DFT results

tetragonal yttrium nickel zinc arsenide Y2Ni4ZnAs3 [#115] / optB86b-vdW / density of states within about 0.4 eV of the Fermi level 0.559 states/eV per atom
trigonal ordered SnS0.75Se0.5Te0.75 [#156] / rVV10 / density of states within about 0.4 eV of the Fermi level 0.409 states/eV per atom
hexagonal hafnium nickel silicide HfNi6Si4 [#187], neutral antisite Ni on the Si sublattice (9-fold site), 33-site supercell / r2SCAN+rVV10 (remark: doubtful: the average over energy may be far from the value at the Fermi level itself, and can even change the other way) / density of states within about 0.4 eV of the Fermi level 0.531 states/eV per atom
orthorhombic intermetallic CaLa3Pt2 [#26] / PBEsol / density of states within about 0.4 eV of the Fermi level 0.972 states/eV per atom / shear modulus (Hill average) 16.23 GPa / Young's modulus (Hill average) 44.30 GPa / Poisson's ratio (Hill average) 0.364 / longitudinal speed of sound in a polycrystal 2.978 km/s / transverse speed of sound in a polycrystal 1.376 km/s